With AM05, we obtain for spinel ZnGa2O4 (Fd-3m) a V/N of 10 Å³/atom.
Calculations on MnSn6 (Cmcm) (pressure: 4 GPa) with PBEsol yield a V/N of 23 Å³/atom.